Simulation summary

compound & system & method & remark & Arrhenius Ea of the reaction from the adsorbed state at 250 °C [eV] & log10 of the frequency factor for reaction of the adsorbed molecule in s⁻¹ at 250 °C & lg(k/s⁻¹) for the reaction starting from the adsorbed state, 250 °C & log10 of the probability of reaction per gas-surface collision at 250 °C \\
\hline
OH-terminated amorphous SiO2 (4.1 OH nm⁻²) & reaction Ru(C6H6)(chd) → Ru(C6H6)* + chd (Ru(C6H6)(chd) = (benzene)(1,3-cyclohexadiene)ruthenium) at a full inhibitor layer of acetic acid (bound by AcOH + OH* → C2H3O2* + H2O; 3.4 per nm²), 1.45 nm² supercell, gas pressure 10 Pa & transition-state theory on r²SCAN+rVV10 & not checked against measurements; from a constrained structure, not a true saddle; one patch of a glass that a learned potential made; the constraint may raise the top; the products lie above the transition state; the slab has a lower form; with estimated vibrations & 2.87 & 12.8 & -14.9 & -26.9 \\